| crystal | symmetry | system | theory | remark | result |
|---|---|---|---|---|---|
| monoclinic ZrO2 | - | complex formed by H in an interstitial position and the O self-interstitial (H_i–O_i), charge 0, spin 1/2, about C1 symmetry, nucleus: Zr with 7 O at 2.04 to 2.30 Å, 2.22 Å from the atom with the most spin | HSE06 | this charge is never the stable one | quadrupole coupling eQVzz/h of ⁹¹Zr -35.0 MHz; field-gradient asymmetry η 0.18; net spin on the atom (in its Voronoi cell) -0.011 electrons; net s spin on the atom (in its PAW sphere) -0.002 electrons; net p spin on the atom (in its PAW sphere) -0.001 electrons; net d spin on the atom (in its PAW sphere) -0.008 electrons |
| ZrHfO4 | #7 | complex formed by substitutional Al on the Hf site and an O-site vacancy (AlHf–VO), polar orthorhombic phase, Hf and Zr in alternate (001) planes, charge 0, spin 1/2, on the O site with 2 Hf and 2 Zr at a mean 2.19 Å, about C1 symmetry, nucleus: Zr with 6 O at 2.03 to 2.26 Å, 3.52 Å from the atom with the most spin | DD-PBE0 on HSE06 geometries | not checked against measurements | quadrupole coupling eQVzz/h of ⁹¹Zr -52.4 MHz |